DFT results

cubic elemental silicon in No. 227, interstitial K at the full screw dislocation core, Burgers vector 1/2⟨110⟩, line along ⟨110⟩, core structure: glide set, reconstructed with a double period, one defect per 15.4 Å of line | DFT (r2SCAN) (remark: this method missed its lab check; the core shifts or is rebuilt, so it depends on the defects' spacing) | binding energy to the dislocation (positive if they attract, Fermi level 0.21 eV above the valence band) 4.93 eV | binding energy to the dislocation (positive if they attract, Fermi level 0.57 eV above the valence band) 4.92 eV
cubic gallium monoarsenide in No. 216, Ga-site Ni in the core of the 90° Ga-core Shockley partial, Burgers vector 1/6⟨112⟩, line along ⟨110⟩, glide plane (111), core structure: glide set, with the double-period reconstruction, one defect per 16.0 Å of line | HSE06 on r2SCAN geometries (remark: the same calculation in r2SCAN missed its lab check in Si) | binding energy to the dislocation (positive if they attract, Fermi level 0.45 eV above the valence band) 1.08 eV | binding energy to the dislocation (positive if they attract, Fermi level 1.19 eV above the valence band) 0.06 eV